According to r2SCAN+rVV10 shifted to the HSE06 gap, Na3LuCl6 (space group R-3) has a no(589 nm) of 1.67 and a refractive index at 589 nm for light polarized along c of 1.68. At the DFT-r2SCAN level, LaZnSn (space group P6_3/mmc, hexagonal) shows a Vzz(Zn) of 2.03 ×10²¹ V/m², an EFG asymmetry parameter η at the Zn site of 0.00, an unsigned quadrupole coupling constant (QCC) of Zn of 5.98 MHz, a Zn NQR frequency ν_NQR (highest line) of 1.79 MHz, a Vzz(Sn) of -6.83 ×10²¹ V/m² and an EFG asymmetry parameter η at the Sn site of 0.00.